Relaxed structures from a DFT study of these cases:
- C on O's site with added H near the interface of amorphous Al2O3 on amorphous In3GaZn2O8
- C on O's site near the interface of amorphous Al2O3 on amorphous In3GaZn2O8

They can include metastable forms and reference structures, such as a clean host or a free molecule. Learned potentials proposed many of the starting structures, and made any amorphous part.

A periodic cell (Al52CGa10HIn30O157Zn20, charge +5), relaxed in r2SCAN:
271
Lattice="11 0 0 0 11 0 0 0 26.1985" pbc="T T T"
O 7.596 9.461 0.272
O 0.284 9.999 0.349
In 8.25 3.461 0.495
In 2.618 3.834 0.636
O 5.624 7.173 0.618
Zn 3.522 0.385 0.728
Zn 6.905 0.177 0.856
Ga 5.814 5.298 1.045
O 9.221 5.14 1.095
In 3.565 7.501 1.127
O 6.031 3.153 1.179
O 1.401 7.683 1.177
In 9.414 9.093 1.15
In 0.079 6.048 1.297
O 3.934 5.271 1.418
Zn 0.082 2.633 1.714
O 3.275 9.731 1.761
O 3.292 2.09 1.88
O 9.251 2.26 1.862
Zn 1.363 9.581 2.027
O 1.072 4.205 2.272
O 9.565 7.468 2.44
O 5.878 0.114 2.516
O 0.851 0.925 2.582
O 8.874 10.516 2.703
In 5.341 2.124 2.83
O 6.553 5.665 2.805
Zn 8.493 5.772 2.779
O 4.082 7.366 3.213
Ga 2.346 1.62 3.45
Zn 4.23 5.262 3.383
Ga 10.361 0.224 3.524
In 4.395 9.626 3.544
O 0.245 9.527 3.638
Zn 8.965 2.765 3.691
O 0.654 6.686 3.893
O 7.21 2.019 3.967
O 9.539 4.572 4.142
O 4.744 3.569 4.222
Ga 10.215 7.848 4.185
O 3.634 0.562 4.29
In 7.344 10.802 4.284
In 0.715 4.616 4.355
Zn 2.47 7.265 4.375
O 6.179 9.066 4.395
In 6.365 7.006 4.571
O 10.105 1.521 4.808
O 1.768 2.709 4.848
O 2.737 5.401 4.788
O 8.524 7.227 5.013
O 3.076 8.918 5.263
Zn 1.281 9.584 5.285
In 6.453 2.916 5.671
O 6.794 5.051 5.736
O 8.773 10.309 5.831
In 3.32 3.895 5.947
O 10.82 8.316 5.985
O 6.365 0.648 6.118
Zn 4.376 0.659 6.069
In 8.895 5.141 6.076
O 5.177 7.09 6.36
Zn 1.23 1.72 6.511
O 0.134 4.899 6.602
O 4.642 2.533 6.707
O 0.974 10.829 6.677
In 9.377 1.077 6.771
O 8.314 3.047 6.826
In 8.727 8.521 6.918
Zn 0.35 6.773 7
In 4.034 8.535 7.196
Zn 5.772 5.561 7.327
O 2.16 3.136 7.563
O 9.257 6.552 7.605
O 1.845 7.953 7.794
O 4.252 10.604 7.754
Ga 0.728 9.54 7.972
O 10.9 1.883 8.06
O 6.964 8.928 8.091
In 6.471 0 8.163
O 4.116 4.914 8.213
In 0.391 3.884 8.518
O 10.059 9.1 8.626
O 8.395 0.854 8.667
In 3.941 2.786 8.693
In 7.705 2.94 8.884
O 6.786 4.905 8.94
O 5.795 1.862 9.117
Zn 8.461 5.886 9.2
O 4.268 8.504 9.485
Zn 0.791 1.051 9.628
O 9.501 4.205 9.561
Zn 2.249 7.584 9.626
O 1.412 10.182 9.558
In 3.455 10.538 9.807
O 2.748 1.575 9.977
In 4.883 5.372 10.083
In 6.564 8.486 10.107
Ga 10.103 8.318 10.31
O 8.474 7.383 10.435
O 1.292 4.006 10.498
O 6.679 10.592 10.482
O 0.515 7.175 10.57
In 8.666 0.361 10.81
O 4.424 3.484 10.858
O 7.737 2.358 11.038
O 3.136 6.493 10.963
O 10.479 1.559 11.081
Zn 5.803 2.075 11.108
O 5.964 6.646 11.196
Ga 2.692 3.079 11.46
In 9.368 3.551 11.542
O 9.765 9.615 11.578
In 1.351 5.689 11.805
O 3.514 9.971 11.824
In 4.203 7.989 11.959
Zn 7.791 6.592 12.104
O 6.088 8.799 12.319
O 2.148 1.703 12.606
Ga 0.347 1.661 12.721
Zn 6.279 10.663 12.657
O 8.329 4.888 12.768
O 5.139 1.306 12.916
O 2.653 4.412 12.869
O 8.153 0.08 13.101
O 10.754 3.382 13.132
Ga 9.057 9.457 13.3
In 3.297 0.254 13.469
O 8.309 7.787 13.608
Zn 4.207 5.105 13.689
O 0.408 6.075 13.739
O 10.707 0.498 13.906
O 4.223 7.113 13.93
O 5.793 4.085 14.032
Ga 5.89 2.278 14.309
Al 7.686 4.353 14.325
In 6.353 8.089 14.291
O 1.339 9.006 14.439
O 7.718 2.565 14.518
Al 10.938 4.485 14.478
C 2.606 9.507 14.625
O 5.986 10.098 14.672
Al 0.619 7.322 14.921
In 8.92 0.973 15.01
O 9.693 9.703 15.107
Al 0.416 10.58 15.277
O 9.433 4.547 15.412
O 1.721 0.751 15.548
O 7.264 5.63 15.509
O 3.329 9.015 15.484
O 1.029 4.052 15.802
O 5.356 1.428 15.915
O 4.054 5.478 15.932
Al 3.814 7.291 15.865
O 1.946 6.774 16.007
O 10.344 7.191 16.096
O 5.612 7.418 16.117
Al 6.104 10.812 16.232
Al 8.812 6.188 16.323
O 10.399 2.049 16.387
Al 1.342 2.252 16.383
O 3.106 2.999 16.383
Al 2.566 4.682 16.473
Al 5.764 5.576 16.511
O 7.798 0.191 16.683
Al 9.727 8.809 16.746
O 8.174 7.937 16.831
H 1.584 7.095 16.86
O 0.299 9.728 16.857
Al 4.626 2.56 17.081
Al 9.562 3.451 17.144
O 5.728 3.932 17.305
O 5.544 9.618 17.399
Al 6.566 8.05 17.565
O 8.014 2.72 17.785
O 8.856 5.056 17.761
O 3.738 7.605 17.785
O 6.527 6.161 18.093
O 2.764 10.284 18.134
O 2.327 5.111 18.191
Al 7.884 1.034 18.266
O 1.468 2.205 18.288
Al 7.217 4.278 18.257
Al 4.122 9.245 18.365
Al 1.048 9.572 18.442
O 4.226 1.775 18.572
Al 2.632 0.908 18.933
O 10.412 3.379 18.878
Al 2.678 6.736 18.909
O 1.317 7.861 18.859
O 10.101 8.973 18.95
O 6.487 0.457 19.157
O 9.379 0.707 19.162
Al 1.089 4.235 19.195
Al 10.916 1.661 19.285
O 6.813 8.376 19.287
O 0.874 0.056 19.423
O 0.073 5.662 19.389
Al 9.422 4.967 19.821
Al 7.201 6.668 19.781
Al 10.657 7.366 19.788
O 7.517 4.58 19.969
O 8.934 6.73 19.968
Al 5.131 1.382 20.085
O 4.535 9.208 20.136
Al 9.483 10.188 20.132
Al 6.387 9.842 20.33
O 3.419 6.595 20.475
O 3.291 0.763 20.592
O 1.908 4.115 20.816
O 5.917 6.245 20.924
O 0.523 1.832 20.979
O 5.94 2.691 21.029
O 8.009 10.11 21.02
Al 1.028 0.065 21.299
Al 4.855 7.636 21.316
O 5.576 0.206 21.407
Al 6.136 4.496 21.41
O 2.071 9.608 21.392
O 9.851 4.546 21.508
O 0.171 7.374 21.487
Al 2.955 5.35 21.64
Al 3.781 10.261 21.568
O 10.466 10.268 21.558
O 6.221 8.675 21.945
Al 1.337 2.92 22.058
O 4.363 4.452 22.231
Al 1.677 8.064 22.342
Al 6.566 1.541 22.384
Al 0.07 5.694 22.423
O 3.642 8.2 22.549
O 8.22 2.219 22.721
O 1.847 6.191 22.715
Al 7.596 9.515 22.655
Al 8.861 4.052 22.944
O 7.203 4.767 22.866
O 2.727 2.353 23.049
O 1.034 0.351 23.101
O 0.557 3.915 23.247
Al 10.561 10.052 23.331
O 3.93 10.81 23.332
O 7.004 0.007 23.542
O 9.061 8.928 23.466
Al 4.138 3.284 23.551
O 5.587 2.268 23.727
O 9.796 5.867 23.656
Al 2.548 0.749 23.824
O 0.775 8.77 23.834
O 5.033 6.398 24.039
Al 6.586 5.73 24.247
Al 4.165 7.862 24.211
Al 8.655 1.555 24.328
Al 9.295 7.374 24.382
Al 5.393 10.768 24.364
O 9.963 0.348 24.566
O 9.352 3.341 24.63
O 7.59 7.112 24.807
O 5.4 9.058 24.809
Al 0.098 3.775 24.936
O 4.032 3.341 25.328
O 2.836 8.009 25.349
O 2.204 0.474 25.494
Al 5.699 2.524 25.631
O 6.626 4.603 25.619
Al 1.041 8.355 25.613
Al 0.431 0.579 25.664
O 7.499 1.724 25.693
O 10.307 7.678 25.81
Al 6.592 8.2 25.805
O 5.169 0.709 25.873
O 1.034 4.93 25.88
O 0.439 2.327 25.967

A periodic cell (Al52CGa10HIn30O157Zn20, charge +5), relaxed in r2SCAN:
271
Lattice="11 0 0 0 11 0 0 0 26.1985" pbc="T T T"
O 7.563 9.487 0.259
O 0.258 10.028 0.331
In 8.225 3.479 0.494
In 2.598 3.825 0.638
O 5.593 7.193 0.621
Zn 3.508 0.391 0.719
Zn 6.888 0.209 0.833
Ga 5.783 5.316 1.049
O 9.272 5.108 1.114
In 3.529 7.502 1.1
In 9.39 9.104 1.118
O 6.003 3.167 1.168
O 1.371 7.716 1.16
O 3.907 5.27 1.42
In 0.11 6.047 1.385
Zn 0.055 2.614 1.698
O 3.268 9.727 1.732
O 9.224 2.245 1.836
O 3.282 2.087 1.875
Zn 1.351 9.634 1.995
O 1.096 4.128 2.298
O 9.501 7.477 2.406
O 5.861 0.127 2.493
O 0.843 0.908 2.578
O 8.866 10.524 2.678
In 5.318 2.139 2.819
O 6.552 5.659 2.79
Zn 8.487 5.749 2.763
O 4.045 7.341 3.186
Ga 2.325 1.636 3.446
Zn 4.166 5.251 3.393
Ga 10.35 0.207 3.519
In 4.381 9.608 3.511
O 0.225 9.503 3.604
Zn 8.962 2.759 3.665
O 0.624 6.603 3.712
O 7.2 2.042 3.923
Ga 10.212 7.796 4.118
O 3.599 0.536 4.247
O 4.705 3.575 4.234
O 9.542 4.553 4.152
In 7.331 10.795 4.219
Zn 2.408 7.239 4.292
O 6.172 9.049 4.346
In 0.708 4.559 4.374
In 6.373 6.988 4.539
O 10.111 1.522 4.792
O 2.68 5.403 4.84
O 1.784 2.688 4.889
O 8.523 7.194 4.99
O 3.039 8.877 5.2
Zn 1.245 9.55 5.253
In 6.439 2.914 5.634
O 6.813 5.023 5.716
O 8.78 10.312 5.786
O 10.851 8.196 5.889
O 6.328 0.647 5.996
Zn 4.322 0.675 6.006
In 3.319 3.935 6.035
In 8.9 5.108 6.091
O 5.195 7.057 6.315
Zn 1.255 1.678 6.535
O 0.119 4.848 6.64
In 9.388 1.066 6.75
O 4.645 2.508 6.712
O 1.028 10.781 6.67
O 8.295 3.004 6.833
In 8.796 8.491 6.83
Zn 0.352 6.728 7.05
In 3.99 8.488 7.1
Zn 5.799 5.546 7.303
O 2.152 3.08 7.614
O 9.23 6.522 7.624
O 4.259 10.591 7.663
O 1.85 7.89 7.784
O 7.026 8.959 7.96
Ga 0.824 9.51 7.978
In 6.446 10.98 7.981
O 10.902 1.794 8.091
O 4.119 4.85 8.126
O 10.133 9.045 8.519
O 8.325 0.808 8.616
In 0.369 3.814 8.564
In 3.948 2.704 8.706
In 7.666 2.907 8.885
O 6.768 4.859 8.924
O 5.771 1.705 9.161
Zn 8.46 5.832 9.248
O 4.285 8.45 9.273
O 9.474 4.142 9.594
O 1.518 10.098 9.581
Zn 0.825 0.958 9.667
Zn 2.344 7.614 9.657
In 3.581 10.456 9.762
In 6.605 8.397 9.887
O 2.78 1.473 10.008
In 4.814 5.356 10.024
Ga 10.166 8.273 10.208
O 8.537 7.373 10.433
O 1.268 3.978 10.531
O 0.585 7.164 10.555
In 8.637 0.356 10.702
O 6.748 10.345 10.676
O 4.388 3.453 10.812
O 7.718 2.329 11.024
O 3.211 6.497 10.992
O 5.971 6.722 10.95
O 10.477 1.518 11.071
Zn 5.773 2.029 11.143
O 9.893 9.727 11.301
Ga 2.648 3.003 11.465
In 9.341 3.528 11.601
In 1.43 5.704 11.842
O 3.975 9.817 11.757
In 4.514 7.799 12.153
Zn 7.944 6.883 12.263
O 2.109 1.565 12.59
Ga 0.3 1.456 12.731
Zn 6.451 10.396 12.69
O 8.328 5.005 12.751
O 6.507 8.309 12.756
O 5.205 1.213 12.883
O 2.591 4.274 12.882
Ga 9.541 9.718 13.101
O 8.303 0.099 13.156
In 3.38 0.111 13.278
O 10.607 3.105 13.279
O 0.334 5.931 13.729
O 9.014 8.088 13.729
O 10.854 0.011 13.774
Zn 4.107 4.995 13.777
O 3.833 6.945 13.869
O 5.782 4.066 13.983
Ga 5.886 2.248 14.268
Al 7.641 4.376 14.274
O 1.311 8.886 14.405
O 7.708 2.57 14.499
Al 10.866 4.367 14.481
C 2.537 9.443 14.505
In 7.094 8.297 14.727
O 6.128 10.163 14.687
Al 0.636 7.13 14.978
In 8.88 0.964 15.151
O 9.357 4.537 15.404
O 7.274 5.757 15.407
O 3.337 9.041 15.355
Al 0.494 10.508 15.415
O 1.588 0.786 15.746
Al 3.743 7.256 15.703
O 5.196 1.488 15.859
O 0.902 4.097 15.88
O 4.091 5.461 15.933
O 1.998 6.672 15.939
O 9.822 10.134 15.878
O 5.57 7.482 16.03
O 10.303 7.198 16.156
Al 5.988 10.915 16.237
Al 8.836 6.141 16.286
O 10.323 2.101 16.411
Al 1.293 2.355 16.442
O 3.005 3.135 16.393
Al 2.453 4.887 16.443
Al 5.765 5.652 16.45
O 7.609 0.362 16.737
H 1.443 8.524 16.744
O 8.083 8.028 16.752
O 0.821 9.265 16.884
Al 4.55 2.691 17.029
Al 9.754 8.757 16.991
Al 9.508 3.487 17.175
O 5.758 3.985 17.229
O 5.492 9.675 17.381
Al 6.444 8.077 17.562
O 8.813 5.107 17.753
O 3.693 7.696 17.782
O 7.977 2.787 17.867
O 6.494 6.224 18.064
O 2.309 5.152 18.218
O 2.795 10.394 18.241
Al 7.799 1.106 18.316
Al 7.169 4.341 18.261
O 1.423 2.323 18.364
Al 4.112 9.297 18.381
O 4.215 1.906 18.56
Al 1.187 9.604 18.642
O 10.073 9.033 18.842
Al 2.634 1.052 18.943
O 10.347 3.438 18.909
Al 2.65 6.782 18.873
O 1.327 7.934 19.134
O 6.419 0.49 19.198
O 9.318 0.76 19.178
Al 1.085 4.261 19.188
Al 10.848 1.733 19.322
O 6.769 8.425 19.269
O 0.806 0.13 19.415
O 0.056 5.692 19.413
Al 9.401 5.008 19.83
Al 7.18 6.718 19.776
Al 10.667 7.375 19.847
O 8.924 6.8 19.936
O 7.487 4.673 19.966
Al 5.1 1.459 20.09
Al 9.445 10.234 20.108
O 4.509 9.269 20.152
Al 6.343 9.894 20.339
O 3.426 6.618 20.447
O 3.276 0.868 20.596
O 1.883 4.138 20.823
O 5.907 6.308 20.936
O 0.463 1.877 21.014
O 5.937 2.753 21.023
O 7.982 10.126 21.006
Al 0.977 0.127 21.318
Al 4.81 7.681 21.302
O 5.537 0.272 21.427
Al 6.109 4.558 21.419
O 2.046 9.684 21.368
O 9.812 4.598 21.522
O 10.438 10.276 21.532
Al 2.934 5.388 21.61
O 0.09 7.423 21.556
Al 3.76 10.346 21.555
O 6.175 8.728 21.947
Al 1.304 2.973 22.074
O 4.337 4.49 22.223
Al 1.652 8.107 22.337
Al 6.539 1.592 22.384
Al 0.04 5.727 22.451
O 3.592 8.226 22.541
O 8.196 2.257 22.719
O 1.82 6.226 22.684
Al 7.562 9.546 22.651
O 7.173 4.805 22.876
Al 8.833 4.096 22.962
O 0.993 0.385 23.114
O 2.691 2.392 23.059
O 0.527 3.966 23.267
Al 10.521 10.065 23.323
O 3.892 10.844 23.328
O 6.979 0.039 23.538
Al 4.109 3.326 23.547
O 9.027 8.949 23.451
O 5.559 2.313 23.72
O 9.757 5.881 23.683
Al 2.516 0.786 23.828
O 0.757 8.812 23.826
O 4.996 6.418 24.046
Al 4.127 7.883 24.198
Al 8.626 1.582 24.322
Al 6.553 5.762 24.257
Al 5.362 10.788 24.349
Al 9.255 7.401 24.381
O 9.923 0.364 24.553
O 9.323 3.365 24.637
O 7.551 7.149 24.804
O 5.359 9.08 24.802
Al 0.064 3.82 24.959
O 4.011 3.369 25.324
O 2.798 8.018 25.331
O 2.18 0.502 25.495
Al 0.403 0.6 25.637
Al 5.669 2.54 25.622
O 6.618 4.643 25.632
Al 1.005 8.374 25.604
O 7.468 1.748 25.683
O 10.271 7.721 25.791
Al 6.55 8.229 25.805
O 5.141 0.731 25.855
O 0.413 2.346 25.949
O 1.017 4.952 25.917

A periodic cell (Al52CGa10HIn30O157Zn20, charge +5), relaxed in r2SCAN:
271
Lattice="11 0 0 0 11 0 0 0 26.1985" pbc="T T T"
O 7.619 9.413 0.266
O 0.3 9.955 0.355
In 8.253 3.403 0.498
In 2.657 3.824 0.611
O 5.653 7.162 0.638
Zn 3.516 0.37 0.699
Zn 6.894 0.132 0.818
Ga 5.856 5.289 1.029
O 9.157 5.134 1.073
In 0.034 6.002 1.124
In 3.581 7.47 1.135
O 6.045 3.09 1.163
O 1.406 7.626 1.208
In 9.423 9.042 1.178
O 3.973 5.244 1.406
Zn 0.12 2.625 1.696
O 3.268 9.723 1.755
O 3.283 2.086 1.859
O 9.288 2.252 1.883
Zn 1.366 9.531 2.045
O 1.032 4.271 2.247
O 5.901 0.086 2.496
O 9.721 7.411 2.473
O 0.864 0.922 2.596
O 8.892 10.463 2.726
In 5.351 2.091 2.83
O 6.579 5.651 2.808
Zn 8.532 5.773 2.799
O 4.123 7.36 3.205
Zn 4.318 5.24 3.367
Ga 10.358 0.242 3.516
Ga 2.362 1.627 3.453
In 4.434 9.645 3.507
Zn 8.967 2.779 3.704
O 0.254 9.53 3.679
O 7.221 2.005 3.974
O 4.777 3.542 4.225
O 9.547 4.587 4.163
O 3.689 0.607 4.271
In 0.718 4.628 4.335
Ga 10.213 7.933 4.253
In 7.353 10.802 4.323
O 0.663 6.767 4.447
Zn 2.589 7.262 4.438
O 6.185 9.069 4.42
In 6.397 7.013 4.599
O 2.781 5.368 4.707
O 10.092 1.521 4.812
O 1.768 2.733 4.836
O 8.57 7.315 5.012
O 3.117 8.982 5.202
Zn 1.347 9.706 5.272
In 6.451 2.934 5.671
O 6.797 5.091 5.741
In 3.328 3.907 5.947
O 8.755 10.321 5.873
Zn 4.369 0.685 6.091
O 6.355 0.67 6.143
In 8.913 5.162 6.112
O 10.856 8.519 6.211
O 5.133 7.074 6.353
Zn 1.227 1.779 6.532
O 0.125 4.944 6.646
O 4.646 2.565 6.741
Zn 0.607 6.802 6.659
O 1.116 10.892 6.709
In 9.342 1.113 6.783
O 8.287 3.078 6.84
In 8.685 8.551 7.013
In 4.066 8.599 7.128
Zn 5.784 5.576 7.367
O 2.161 3.203 7.578
O 9.046 6.572 7.606
O 1.995 7.972 7.747
O 4.237 10.596 7.765
Ga 0.653 9.487 7.869
O 10.877 1.941 8.032
O 6.843 8.94 8.115
In 6.436 0.028 8.211
O 4.126 4.973 8.271
In 0.387 3.941 8.556
O 8.369 0.878 8.671
In 3.935 2.839 8.734
O 9.99 9.182 8.675
In 7.686 2.954 8.918
O 6.753 4.91 9.019
O 5.768 1.871 9.184
Zn 8.44 5.899 9.253
O 1.343 10.146 9.496
Zn 0.746 1.029 9.56
O 9.486 4.221 9.576
Zn 2.206 7.545 9.584
O 4.276 8.71 9.84
In 3.34 10.575 9.831
O 2.715 1.567 9.95
In 4.89 5.43 10.164
In 6.531 8.517 10.173
Ga 10.101 8.346 10.322
O 1.271 4.04 10.54
O 0.494 7.17 10.516
O 8.46 7.422 10.451
O 6.738 10.571 10.521
In 8.706 0.359 10.816
O 4.382 3.525 10.869
O 10.497 1.557 11.04
O 3.106 6.519 10.954
O 7.754 2.356 11.051
Zn 5.812 2.205 11.193
O 5.961 6.758 11.278
Ga 2.663 3.144 11.523
In 9.39 3.545 11.558
O 9.792 9.644 11.582
In 1.323 5.741 11.856
Zn 7.856 6.585 12.115
In 4.09 8.018 12.051
O 2.946 9.906 12.126
H 2.009 9.671 12.265
Zn 6.323 10.79 12.54
O 2.154 1.703 12.583
O 5.816 9.003 12.562
Ga 0.344 1.59 12.7
O 8.328 4.875 12.767
O 5.197 1.351 12.937
O 2.658 4.451 12.912
O 8.121 0.048 13.153
O 10.721 3.283 13.161
Ga 9.18 9.492 13.345
O 8.265 7.863 13.545
O 0.274 6.016 13.666
O 10.71 0.362 13.812
In 3.23 0.513 13.844
Zn 4.229 5.052 13.801
O 4.357 7.054 13.922
O 5.845 4.04 14.027
O 0.958 8.87 14.17
Al 7.702 4.341 14.345
In 6.369 7.978 14.316
Ga 5.975 2.244 14.376
Al 10.878 4.474 14.441
O 7.786 2.541 14.535
Al 0.69 7.3 14.862
In 9.009 0.942 15.044
C 4.354 10.044 14.974
O 5.647 10.072 15.112
Al 0.524 10.311 15.099
O 9.571 9.779 15.178
O 1.71 0.724 15.397
O 9.38 4.54 15.384
O 3.629 9.126 15.408
O 7.263 5.689 15.48
O 2.074 6.622 15.697
O 0.883 4.054 15.835
Al 3.76 7.288 15.798
O 4.135 5.445 15.93
O 5.348 1.521 16.012
O 10.343 7.184 16.032
O 3.033 3.093 16.229
O 5.61 7.455 16.174
Al 1.323 2.247 16.306
Al 2.448 4.87 16.311
Al 8.835 6.24 16.305
O 10.415 2.036 16.365
Al 5.778 5.62 16.533
O 7.857 0.24 16.712
Al 9.763 8.795 16.702
O 8.185 7.958 16.846
O 0.343 9.698 16.803
Al 6.103 0.118 16.884
Al 4.53 2.739 17.049
Al 9.687 3.552 17.043
O 5.769 3.969 17.325
Al 6.594 8.053 17.595
O 5.558 9.616 17.624
O 8.147 2.85 17.674
O 3.653 7.596 17.737
O 8.959 5.14 17.759
O 2.284 5.106 18.104
O 6.588 6.163 18.095
O 2.78 10.297 18.116
Al 8.03 1.214 18.19
O 1.44 2.126 18.188
Al 7.289 4.328 18.205
Al 4.052 9.169 18.388
Al 1.044 9.574 18.389
O 4.091 1.933 18.531
O 6.382 0.854 18.676
Al 2.563 6.731 18.818
Al 2.611 0.919 18.883
O 10.48 3.422 18.855
O 10.069 8.994 18.923
O 1.314 7.951 19.021
O 9.373 0.776 19.218
Al 10.948 1.676 19.244
Al 1.116 4.267 19.157
O 6.821 8.298 19.338
O 0.861 0.029 19.413
O 0.15 5.706 19.483
Al 9.479 4.985 19.784
Al 7.232 6.599 19.796
Al 10.666 7.42 19.824
Al 5.136 1.457 19.929
O 7.55 4.585 19.94
O 8.961 6.729 20.001
Al 9.46 10.197 20.096
O 4.492 9.109 20.174
O 3.393 6.535 20.387
Al 6.334 9.609 20.438
O 3.326 0.771 20.518
O 1.948 4.037 20.756
O 5.913 6.211 20.929
O 0.533 1.801 20.95
O 5.951 2.679 20.991
O 7.972 10.055 20.971
O 5.655 0.187 21.155
Al 0.987 0.036 21.274
Al 4.77 7.541 21.294
Al 6.141 4.471 21.389
O 2.085 9.619 21.432
O 9.85 4.527 21.484
Al 3.77 10.3 21.464
O 10.422 10.255 21.549
Al 2.942 5.302 21.566
O 0.117 7.418 21.552
Al 1.359 2.884 22.014
O 6.185 8.617 21.992
O 4.36 4.438 22.21
Al 6.576 1.511 22.313
Al 1.676 8.031 22.339
Al 0.042 5.687 22.373
O 1.811 6.119 22.64
O 3.593 8.046 22.57
Al 7.608 9.472 22.64
O 8.232 2.178 22.695
Al 8.878 4.017 22.917
O 7.211 4.724 22.854
O 2.742 2.309 23.018
O 1.014 0.333 23.09
O 0.545 3.838 23.206
O 3.976 10.795 23.227
Al 10.562 10.017 23.314
Al 4.148 3.252 23.514
O 9.061 8.893 23.464
O 6.965 10.964 23.459
O 5.598 2.232 23.68
O 9.798 5.819 23.65
Al 2.561 0.694 23.764
O 0.786 8.756 23.853
O 5.042 6.331 24.12
Al 6.606 5.679 24.242
Al 4.162 7.791 24.218
Al 8.678 1.536 24.307
Al 5.389 10.723 24.321
Al 9.305 7.333 24.362
O 9.96 0.301 24.561
O 9.364 3.293 24.619
O 7.601 7.074 24.795
O 5.391 9.019 24.797
Al 0.124 3.683 24.887
O 4.049 3.302 25.297
O 2.227 0.399 25.439
O 2.842 7.967 25.37
Al 0.452 0.521 25.626
Al 5.71 2.483 25.597
O 6.65 4.556 25.616
Al 1.059 8.346 25.623
O 7.51 1.672 25.667
O 5.169 0.666 25.833
O 1.057 4.853 25.82
O 10.324 7.625 25.804
Al 6.599 8.165 25.784
O 0.458 2.262 25.959
